{"compound": "Be–V pair (neutral atoms, isolated)", "system": "collision: head-on, energy: CM frame, electronic state: lowest found", "method": "scalar-relativistic r2SCAN", "remark": "not checked against measurements", "r_min at 300 eV [Å]": 0.4608, "r_min at 1000 eV [Å]": 0.2851, "r_min at 3000 eV [Å]": 0.1658}